DFT results

When a surface W atom (bonded to 10 W, and to 2 C of the adsorbate; level with the adsorbate-free surface's top heavy atom; one of 2 alike) beside intact adsorbed pyrrole on clean (110) surface of tungsten (adsorbate coverage of 0.88 per nm²) is calculated with r2SCAN on r2SCAN+rVV10 geometries, the ground-state Bader charge of W is 0.29 e and the Bader charge on W in the core-hole state, including the charge of the hole is -0.31 e.
We ran DFT (r2SCAN) on the point defect W_{Si} in CoSi2 (Fm-3m) and found that its Bader charge on W is 0.87 e, its W magnetic moment is 0.0 μB, its relaxation volume is 6.3 Å3, its shortest tungsten-cobalt distance is 2.32 Å and its shortest tungsten-silicon distance is 2.69 Å.
We ran DFT (r2SCAN) on W migration by the interstitial mechanism in Ta4N3 (I4/mmm) (an ordered alloy) and found that its Bader charge on W in the most stable configuration is -0.20 e, its μ(W) in the lowest-energy state is 0.0 μB, its defect-induced volume change upon relaxation, lowest-energy state is 20.2 Å3, its shortest W–N interatomic distance in the most stable configuration is 2.28 Å and its shortest W–Ta interatomic distance in the most stable configuration is 2.38 Å.
We ran DFT (r2SCAN) on a W atom (bonded to 1 O at 2.06 Å and 10 W at 2.69 to 3.25 Å; bonded to the added O; 4.4 Å into the electrode from the electrode's outer plane) at interstitial O (3.3 Å into the electrode from the electrode's outer plane) in a stack of amorphous Al2O3 between W(110) electrodes with 6.2 more O per nm² (remark: one small model of the interface; the stack has a lower, rebuilt form) and found that its ground-state Bader charge of W is 0.26 e.
When the point defect W_{i} in Ti3SiC2 (P6_3/mmc) is calculated with DFT (r2SCAN), the Bader charge on W is -0.78 e, the W magnetic moment is 0.0 μB, the relaxation volume is 15.6 Å3, the shortest tungsten-silicon distance is 2.37 Å and the shortest tungsten-titanium distance is 2.56 Å.
We ran r2SCAN on r2SCAN+rVV10 geometries on a W atom (in C5O5W; bonded to 5 C and O, and to 3 Rh of the surface) of the adsorbed product of the step W(CO)5* → W(CO)4* + CO* (earlier: W(CO)6 dissociates at its bond to CO) on bare Rh(111) (coverage 1.01 per nm²) (remark: the product may have lower forms) and found that its ground-state Bader charge of W is 1.59 e, its Bader charge on W in the core-hole state, including the charge of the hole is 1.21 e and its ΔN_Bader of the adsorbate (core-hole state minus ground state, overestimates charge transfer) is 1.04.
We ran DFT (r2SCAN) on vacancy-assisted W migration in ZrB2 (P6/mmm) (occupying the Zr lattice site, associated with a missing Zr atom) and found that its Bader charge on W at the saddle point is 0.88 e, its local magnetic moment on W in the transition state is 0.63 μB, its relaxation volume at the saddle point is -0.2 Å3, its minimum W-B distance at the transition state is 2.13 Å and its minimum W-Zr distance at the transition state is 2.63 Å.
We ran r2SCAN+rVV10 on a single W adatom on substrate-free graphene with a Stone-Wales defect (adsorbed state, relaxed) and found that its Bader charge of W is 1.38 e, its Hirshfeld-partitioned spin magnetization on W is 1.26 μB, its net magnetic moment (spin) is 2 μB and its distance of closest approach between W and C atoms is 1.96 Å.